{"formula": "BaNi2PAs", "sg": "P4mm", "case": "nonmagnetic calculation", "xc": "PBE", "lattice parameter along the a axis [Å]": 3.964, "c [Å]": 6.166, "crystal density [g/cc]": 6.179, "avg. NN distance r_NN [Å]": 2.518}
{"formula": "hcp ruthenium", "case": "under 7.5 GPa pressure", "xc": "PBEsol", "lattice parameter along the a axis [Å]": 2.673, "c [Å]": 4.216, "crystal density [g/cc]": 12.87, "avg. NN distance r_NN [Å]": 2.613, "shortest Ru nearest-neighbour distance [Å]": 2.613, "d_max from Ru to its first coordination shell [Å]": 2.673, "expt.": "Ru (P63/mmc) at ambient pressure: a = 2.7, c = 4.27 Å; Ru (hcp, P63/mmc) at ambient pressure: density 12.4 g/cm³ (298 K)"}